First-principles data

PBEsol gives Al diffusion along the Σ11 (113)[1-10] symmetric tilt grain boundary in fcc Ir (remark: the same calculation in r2SCAN missed its lab check) an Al_Ir–V_Ir pair migration barrier along [1-10] of 1.36 eV and an Al_Ir–V_Ir pair migration barrier along [33-2] of 2.58 eV.